Simulation summary

Task: estimate the DFT-PBEsol result for AlGa5P3As3 in Cm (+2% uniaxial strain along [100]).
Answer: lattice parameter a 17.43 Å, unit-cell edge length b 3.905 Å, unit cell dimension c 7.820 Å, mass per unit volume 4.448 g/cm^3, ⟨dNN⟩ 2.389 Å and shortest Ga–X distance (X in the first shell) 2.368 Å

Q: What does DFT-PBEsol give for ordered Ga0.5Al0.5P in P2/m?
A: The lattice parameter a is 6.653 Å, the unit-cell edge length b is 3.843 Å, the unit cell dimension c is 6.823 Å, the mass per unit volume is 3.194 g/cm^3, the ⟨dNN⟩ is 2.295 Å and the lattice angle β of the conventional cell is 109.0 deg.